DFT results

We ran r²SCAN+rVV10 on SiH2I2 adsorbed on hydroxylated wurtzite ZnO(0001), with 5.6 bridging OH per nm² (coverage 0.92 per nm², intact) (remark: the slab has an unscreened polarization field; at best metastable, as a reacted form is lower in r2SCAN+rVV10; a bond of the surface opens) and found that its shortest bond from adsorbate Si to surface O is 1.73 angstrom, its shortest H-bond distance r(H···I), surface O-H donor is 2.50 angstrom, its largest change in I-Si bond length on adsorption is 0.360 angstrom and its largest change in Si-H bond length on adsorption is 0.023 angstrom.